Simulation summary

AsCuO2 in No. 2 was studied in HSE, where its theoretical direct band gap equals 2.45 eV and its theoretical SOC-corrected band gap equals 2.37 eV.
Within r²SCAN, In6Pd4Y in No. 121 is found to have an average net Bader charge per Y atom of 1.71 e, an average net Bader charge per Pd atom of -0.91 e and an average net Bader charge per In atom of 0.32 e.
AlGeSm in No. 109 was studied in r²SCAN, where its Im ε_inter at ħω = 3 eV equals 13 and its Im ε_inter at ħω = 5 eV equals 11.
Within r²SCAN shifted to the HSE06 gap, CdNa2S4Zr in No. 10 is found to have a static refractive index n(0) of 2.48, an electronic part of the relative permittivity (ε_el) of 6.15, a refractive index at a wavelength of 589 nm of 2.72, a Δn (long-wavelength limit) of 0.238, a birefringence value (Δn) at λ = 589 nm of 0.374 and a direct-transition absorption onset at α = 1 × 10⁴ cm⁻¹ of 1.90 eV.
Within r²SCAN + spin-orbit coupling, TlH2Br3 in C2/c is found to have a spin-orbit-induced spin splitting in the valence band of 0.00 meV, a linear spin-splitting coefficient for holes of 0.00 eV Å, a conduction-band spin splitting Δ_c of 0.00 meV and a conduction-band spin-splitting coefficient α of 0.00 eV Å.
Within r²SCAN, O6Sb2TiZn in No. 6 is found to have a V/N of 14.0 Å^3/atom.
Within r²SCAN+rVV10, BF3H2O in No. 14 is found to have an average Bader volume per H atom of 1.3 Å^3, an average Bader volume per B atom of 1.0 Å^3, an average Bader volume per O atom of 15.3 Å^3 and an average Bader volume per F atom of 14.9 Å^3.
Within r²SCAN+rVV10 shifted to the HSE06 gap, AgBiSe2 in No. 166 is found to have an ordinary index n_o at 589 nm (E ⊥ c) of 3.93 and a c-axis refractive index at 589 nm of 3.55.